| formula | space group | system | method | remark | overall reaction energy, normalized per atom removed [eV] |
|---|---|---|---|---|---|
| ZrF4 (bulk) | C2/c | etch reaction ZrF4(s) + 4 HCl(g) → ZrCl4(g) + 4 HF(g) | r2SCAN+rVV10 | - | 3.38 |
| clean (10-10)-oriented slab of wurtzite ZnO | - | reaction Zn* + 2 HCl(g) + NH3(g) → Zn vacancy holding 2 H + ZnCl2(NH3)(g) at a top Zn atom (originally bonded to 3 O), 1.34 nm² supercell | ωB97M-V//r2SCAN+rVV10 | not checked against measurements | -2.16 |
| Ga2O3(010) (β phase, bare surface) | - | reaction Ga* + 3 HCl(g) + 2 CO(g) → Ga vacancy holding 3 H + GaCl3(CO)2(g) at a top Ga atom (originally bonded to 3 O), 1.37 nm² supercell | r2SCAN+rVV10 | not checked against measurements; the surface is metastable, as it has a lower form | -4.53 |
| surface-fluorinated monoclinic ZrO2(-111) (F coverage: 18.0 atoms/nm²) | - | reaction Zr* + 4 F* + 3 SiCl4(g) → Zr vacancy + ZrFCl3(g) + 3 SiFCl3(g) at a top Zr atom (originally bonded to already come out onto the surface, 6.4 Å from its site, and has 6 F), after surface restructuring, in a cell of 1.33 nm² | HSE06-D3(BJ)//r2SCAN+rVV10 | r2SCAN+rVV10 missed its lab check on which materials etch; the surface has many rebuilt forms, and lower ones may exist; the surface is metastable, as it has a lower form | 1.59 |
| fluorinated α-Al2O3(0001), with 15.3 F per nm² | - | reaction Al* + 3 F* + 2 HBr(g) → Al vacancy + AlFBr2(g) + 2 HF(g) at a top Al atom (originally bonded to 3 O and 3 F), 1.37 nm² cell | HSE06-D3(BJ)//r2SCAN+rVV10 | r2SCAN+rVV10 missed its lab check on which materials etch | 4.87 |
| SnF4(001) | - | reaction Sn* + 4 F* + 2 SiCl4(g) → Sn vacancy + SnF2Cl2(g) + 2 SiFCl3(g) at a top Sn atom (originally bonded to 6 F), 1.65 nm² cell | rev-vdW-DF2//r2SCAN+rVV10 | r2SCAN+rVV10 missed its lab check on which materials etch | 1.53 |
| amorphous AlOF | - | reaction Al* + 3 F* + CO(g) → Al vacancy + AlF3(CO)(g) at a top Al atom (originally bonded to 4 F and 2 O), in a rebuilt form of the surface, 1.39 nm² cell | r2SCAN+rVV10 | not checked against measurements; one site of one small amorphous model | 4.84 |
| 5-coordinated surface site of ScF3 (100) | - | reaction Sc* + 3 F* + 3 SiCl4(g) → Sc vacancy + ScCl3(g) + 3 SiFCl3(g) at a top Sc atom (originally bonded to 5 F), 1.62 nm² supercell | RPBE//r2SCAN+rVV10 | r2SCAN+rVV10 missed its lab check on which materials etch; the vacancy's form may be peculiar to r2SCAN+rVV10 | 3.76 |
| fluorinated (111) facet of bixbyite In2O3 carrying 3.4 F per square nanometre | - | reaction In* + 3 F* + 2 SiCl4(g) → In vacancy + InFCl2(g) + 2 SiFCl3(g) at a top In atom (originally bonded to 3 O and 3 F), 1.78 nm² supercell | rev-vdW-DF2//r2SCAN+rVV10 | r2SCAN+rVV10 missed its lab check on which materials etch | 3.37 |
| chlorinated monoclinic HfO2(-111), with 9.2 Cl per nm² | - | reaction Hf* + 4 Cl* + 4 CH4(g) → Hf vacancy + Hf(CH3)4(g) + 4 HCl(g) at a top Hf atom (originally bonded to 4 O and 3 Cl), 1.31 nm² cell | r2SCAN+rVV10 | this method missed its lab check on which materials etch; includes the strain of a crowded layer; may include a rearrangement of the surface | 10.61 |
| bulk TiO2 | P42/mnm | etch reaction TiO2(s) + 4 HCOOH(g) → Ti(HCOO)4(g) + 2 H2O(g) | rev-vdW-DF2//r2SCAN+rVV10 | only r2SCAN+rVV10 has a lab check's verdict | 0.80 |
| (01-12) surface of α-AlF3 at its pentacoordinate site | - | reaction Al* + 3 F* + HNMe2(g) → Al vacancy + AlF2(NMe2)(g) + HF(g) at a top Al atom (originally bonded to 5 F), 1.92 nm² supercell | HSE06-D3(BJ)//r2SCAN+rVV10 | r2SCAN+rVV10 missed its lab check on which materials etch | 6.06 |
| bulk MgCl2 | R-3m | etch reaction MgCl2(s) + 2 CH4(g) → Mg(CH3)2(g) + 2 HCl(g) | RPBE//r2SCAN+rVV10 | only r2SCAN+rVV10 has a lab check's verdict | 5.92 |
| (-111)-oriented β-ZrF4 surface | - | reaction Zr* + 4 F* + 2 SiBr4(g) → Zr vacancy + ZrF2Br2(g) + 2 SiFBr3(g) at a top Zr atom (originally bonded to 6 F), 1.80 nm² supercell | rev-vdW-DF2//r2SCAN+rVV10 | r2SCAN+rVV10 missed its lab check on which materials etch | 1.52 |
| CuCl2 (bulk) | C2/m | etch reaction CuCl2(s) + HI(g) → CuClI(g) + HCl(g) | r2SCAN+rVV10 | - | 1.59 |
| NiCl2 (bulk) | R-3m | etch reaction NiCl2(s) + CH3SH(g) → NiCl(SCH3)(g) + HCl(g) | rev-vdW-DF2//r2SCAN+rVV10 | only r2SCAN+rVV10 has a lab check's verdict | 2.23 |
| LaF3(0001) slab | - | reaction La* + 3 F* + NH3(g) → La vacancy + LaF3(NH3)(g) at a top La atom (originally bonded to 9 F), 1.33 nm² supercell | rev-vdW-DF2//r2SCAN+rVV10 | not checked against measurements | 4.42 |
| LaCl3(10-10) slab | - | reaction La* + 3 Cl* + 3 H2(g) → La vacancy + LaH3(g) + 3 HCl(g) at a top La atom (originally bonded to 8 Cl), 1.96 nm² supercell | HSE06-D3(BJ)//r2SCAN+rVV10 | r2SCAN+rVV10 missed its lab check on which materials etch | 12.28 |
| bulk Y2O3 | Ia-3 | etch reaction 1/2 Y2O3(s) + 3 H(Me2amd)(g) → Y(Me2amd)3(g) + 1.5 H2O(g) (Me2amd = N,N'-dimethylacetamidinate) | RPBE//r2SCAN+rVV10 | only r2SCAN+rVV10 has a lab check's verdict | 1.67 |
| BaF2 (bulk) | Fm-3m | etch reaction BaF2(s) + CH4(g) → BaF(CH3)(g) + HF(g) | r2SCAN+rVV10 | - | 6.96 |
| amorphous HfF4 | - | reaction Hf* + 4 F* + 2 Al(CH3)3(g) → Hf vacancy + HfF2(CH3)2(g) + 2 AlF(CH3)2(g) at a top Hf atom (originally bonded to 6 F), 1.39 nm² supercell | rev-vdW-DF2//r2SCAN+rVV10 | r2SCAN+rVV10 missed its lab check on which materials etch; one site of one small amorphous model | 2.59 |
| CoCl2 (bulk) | R-3m | etch reaction CoCl2(s) + HNMe2(g) → CoCl(NMe2)(g) + HCl(g) | HSE06-D3(BJ)//r2SCAN+rVV10 | only r2SCAN+rVV10 has a lab check's verdict | 3.36 |
| δ-ZnCl2(100) | - | reaction Zn* + 2 Cl* + 2 CH3OH(g) → Zn vacancy + Zn(OCH3)2(g) + 2 HCl(g) at a top Zn atom (originally bonded to 4 Cl), 1.82 nm² cell | RPBE//r2SCAN+rVV10 | r2SCAN+rVV10 missed its lab check on which materials etch | 3.22 |
| YF3 (bulk) | Pnma | etch reaction YF3(s) + 3 CH4(g) → Y(CH3)3(g) + 3 HF(g) | HSE06-D3(BJ)//r2SCAN+rVV10 | only r2SCAN+rVV10 has a lab check's verdict | 12.46 |
| InF3(01-12) slab | - | reaction In* + 3 F* + CH3OH(g) → In vacancy + InF2(OCH3)(g) + HF(g) at a top In atom (originally bonded to 6 F), 1.17 nm² supercell | ωB97M-V//r2SCAN+rVV10 | r2SCAN+rVV10 missed its lab check on which materials etch | 5.19 |
| GaF3(01-12) carrying one additional GaF3 formula unit | - | reaction Ga* + 3 F* + 3 Hhfac(g) → Ga(hfac)3(g) + 3 HF(g) at the added Ga atom (originally bonded to 6 F), 2.01 nm² supercell | r2SCAN+rVV10 | this method missed its lab check on which materials etch | 1.40 |
| SrF2(111) slab | - | reaction Sr* + 2 F* + Al(CH3)3(g) → Sr vacancy + SrF(CH3)(g) + AlF(CH3)2(g) at a top Sr atom (originally bonded to 7 F), 1.29 nm² supercell | rev-vdW-DF2//r2SCAN+rVV10 | r2SCAN+rVV10 missed its lab check on which materials etch | 6.82 |